crystal & space group & case & method & remark & result \\
\hline
LaYO$_3$ (lanthanum yttriate) & P$\bar{3}$m1, #164 & at 5 GPa & DFT-r2SCAN & - & volume per atom 14.4 A^3/atom \\
CoFeS$_2$ & P$\bar{4}$m2, #115 & - & DFT (LDA) & without LO-TO splitting & highest-frequency Γ mode without LO–TO splitting 440 cm⁻¹ \\
ordered CaSn$_{0.5}$Ge$_{0.5}$S$_2$ & P2/m, #10 & - & GLLB-SC & - & harmonic mean of the directional hole effective masses 0.464 m0 \\
Mg$_7$SrO$_8$ & P3m1, #156 & - & BEEF-vdW & doubtful & harmonic mean of the directional hole effective masses 7.188 m0 \\
RbCsSe & P4$_2$/mmc, #131 & - & DFT-r2SCAN & - & elastic Debye temperature θ$_D$ 114.1 K \\
Zn$_2$Hg$_2$BeSe$_5$ & I$\bar{4}$m2, #119 & -1.2% uniaxial strain along [100] & PET-OMAD-S+D3(BJ) (machine-learned potential) & - & volume per atom 22.6 A^3/atom \\
AlZnCuTi & F$\bar{4}$3m, #216 & - & DFT-r2SCAN & doubtful: two programs disagree under PBEsol & electron-phonon coupling parameter 0.292 \\
B$_4$PN$_3$ & Imm2, #44 & - & DFT-HSE06 & - & theoretical bandgap 2.29 eV \\
Rb$_2$PI$_5$ & I4mm, #107 & - & PET-OMat-S (machine-learned potential) & without LO-TO splitting & highest-frequency Γ mode without LO–TO splitting 317 cm⁻¹ \\
beta-divanadium pentoxide & - & +2.4% biaxial strain in the (001) plane & SCAN+rVV10 & - & strain energy 10.40 meV per atom; average of the two in-plane principal stresses (tension taken as positive) 5.934 GPa \\
Cu$_4$SnIn & F$\bar{4}$3m, #216 & - & DFT-HSE06 & - & K$_0$ 97 GPa \\
CuYO$_2$ & C2/m, #12 & - & DFT-PBEsol & - & total (electronic + ionic) dielectric constant 11.1 \\
TaNb2Sb3 & I41md & - & MACE-MPA-0 (machine-learned potential) & without LO-TO splitting & highest-frequency Γ mode without LO–TO splitting 210 cm⁻¹ \\
CsRb2AuC4N4 & Cc & - & HISS+SOC & doubtful: the cell isn't fully relaxed & theoretical bandgap 5.84 eV \\
ZnRu$_3$ & P$\bar{6}$m2, #187 & - & optB86b-vdW & - & density of states within about 0.2 eV of the Fermi energy 0.608 states/eV per atom; ⟨v$_F$⟩ 4.880 10⁵ m/s \\
PdPt$_6$Ti & P4/mmm, #123 & -1% biaxial strain in the (001) plane & MACE-MPA-0 (machine-learned potential) & - & volume per atom 15.3 A^3/atom \\